Calculated properties

GGA-PBE predicts that InGaN2 (P3m1) has a bulk modulus of 139 GPa. GW (G0W0@PBE) predicts that trigonal TiSiC2 (#156) (on the lattice of HfSiC2) has a calculated band gap of 1.47 eV. GGA-PBEsol gives tetragonal tungsten diarsenide (#139) a formation energy of 0.19 eV per atom. PET-MAD-S 1.6 (machine-learned potential) predicts that MoCSi (I4mm) (remark: doubtful: the cell is unstable against strain in DFT) has a shear modulus (Hill average) of 107.4 GPa, a Young's modulus (Hill average) of 276.5 GPa, an elastic constant C11 of 478.2 GPa, an elastic constant C12 of 186.9 GPa, an elastic constant C13 of 101.6 GPa and an elastic constant C33 of 293.4 GPa. GLLB-SC gives a sheet of WMoS4 (-1.5% biaxial strain in its plane) a hole mass (harmonic mean over directions) of 0.515 m_e. GGA-PBE gives TaAlN2 (P-3m1) a volume of 9.8 Å³ per atom. PET-MAD-S 1.6+D3(BJ) (machine-learned potential) gives cubic NaKGeF6 (#216) a longitudinal speed of sound in a polycrystal of 4.790 km/s, a transverse speed of sound in a polycrystal of 2.691 km/s and an elastic Debye temperature of 365.5 K. DFT-LDA predicts that hexagonal V3Ge (#194) has a density of states within about 0.2 eV of the Fermi level of 1.546 states/eV per atom, a largest spin moment on one atom of 0.000 μB and a spin polarisation near the Fermi level of -3.35 %. LAK gives BaSrRu2O6 (P4/mmm) a density of states within about 0.2 eV of the Fermi level of 0.260 states/eV per atom, a spin polarisation near the Fermi level of -66.08 % and a largest spin moment on one atom of 1.441 μB. GGA-PBE gives orthorhombic copper selenate (#63) a density of 4.486 g/cm³, a mean distance to the nearest neighbour of 1.722 Å, a lattice constant a of 5.581 Å, a lattice constant b of 8.143 Å, a lattice constant c of 6.728 Å and a mean distance from the Cu site to its 6 nearest neighbours of 2.123 Å. DFT-LDA gives orthorhombic Cd5S2Se2Te (#44) a mean electron effective mass of 0.06 electron masses. GGA-PBEsol gives GaAlNAs (P3m1) (on the lattice of GaAlNP) a density of states within about 0.2 eV of the Fermi level of 0.101 states/eV per atom. r²SCAN gives TaCoAl (Cmmm) a volume of 14.1 Å³ per atom. GGA-PBEsol predicts that an atomically thin sheet of ordered Sn0.5Ge0.5Se (+1% biaxial strain in its plane) has a mean distance to the nearest neighbour of 2.597 Å, a height between the outermost atoms of 2.665 Å, a shortest distance from Se to its first shell of neighbours of 2.516 Å and a longest distance from Se to its first shell of neighbours of 3.088 Å. GGA-PBEsol predicts that an atomically thin sheet of boron nitride has an electron affinity of 1.24 eV. GGA-PBEsol gives rhombohedral ordered PbS0.5Se0.5 (#166) a density of 8.073 g/cm³, a mean distance to the nearest neighbour of 2.982 Å, a lattice constant a of 4.244 Å, a lattice constant c of 20.79 Å and a mean distance from the Pb site to its 6 nearest neighbours of 3.001 Å. SCAN predicts that 2H-silver has a density of states within about 0.2 eV of the Fermi level of 0.282 states/eV per atom. PBE+D3(BJ) predicts that trigonal VTa3S7Se (#156) has a volume of 18.1 Å³ per atom. GGA-PBEsol gives trigonal Sn7Si5 (#156) a volume of 27.9 Å³ per atom. GGA-PBEsol gives TiVO4 (P-421m) (+1.5% biaxial strain in the (100) plane) a volume of 10.2 Å³ per atom. GGA-PBE predicts that orthorhombic CrSmS3 (#62) has a formation energy of -1.69 eV per atom. MACE-MPA-0+D3(BJ) (machine-learned potential) predicts that triclinic CsSb2Se4 (#2) (+3% biaxial strain in the (001) plane, other dimensions held) has an energy relative to the unstrained cell of 7.877 meV/atom and a mean in-plane stress, positive in tension of 1.230 GPa. GGA-PBEsol gives monoclinic ordered Mg0.25Zn0.75O (#6) (+1.5% biaxial strain in the (010) plane) a hole mass (harmonic mean over directions) of 0.598 m_e, an energy relative to the unstrained cell of 3.424 meV/atom and a mean in-plane stress, positive in tension of 3.274 GPa. SCAN predicts that rhombohedral ZrTaCN (#160) (remark: doubtful: it includes the strain energy of another functional's geometry) has a formation energy of -1.23 eV per atom. MACE-MPA-0 (machine-learned potential) predicts that tetragonal NbZr2HfO8 (#115) (remark: without LO-TO splitting) has a highest zone-center phonon frequency of 646 cm⁻¹. PBE+D3(BJ) predicts that tetragonal copper(II) bromide (#123) has a density of 4.172 g/cm³, a mean distance to the nearest neighbour of 2.398 Å, a lattice constant a of 4.797 Å, a lattice constant c of 3.864 Å and a mean distance from the Br site to its 2 nearest neighbours of 2.398 Å. When CuBr2 (monoclinic, C2/m) is measured, the density is 4.77 g/cm³. GGA-PBE predicts that B2 AlRh (Pm-3m) (on the lattice of FeRh) (remark: doubtful) has a density of states within about 0.2 eV of the Fermi level of 0.283 states/eV per atom. GFN1-xTB (tight binding) predicts that trigonal ordered Ge0.75Si1.25C (#156) (at 3 GPa) has a density of states within about 0.4 eV of the Fermi level of 0.279 states/eV per atom. GFN1-xTB (tight binding) gives rhombohedral ordered Sn0.2Si0.8C (#160) (-0.75% biaxial strain in the (10-10) plane) (remark: doubtful) a mean electron effective mass of 0.65 electron masses. GGA-PBE gives orthorhombic ordered Si1.5Ge0.5C (#20) a lattice constant a of 4.828 Å, a lattice constant b of 14.14 Å, a lattice constant c of 4.789 Å, a density of 3.675 g/cm³ and a mean distance to the nearest neighbour of 2.008 Å. rev-vdW-DF2 gives PdAuSn6Bi2 (P2) (+1.2% biaxial strain in the (100) plane) (remark: doubtful) a density of states within about 0.2 eV of the Fermi level of 0.376 states/eV per atom. GGA-PBE predicts that rock-salt LaTe (Fm-3m) (remark: without LO-TO splitting) has a highest zone-center phonon frequency of 148 cm⁻¹.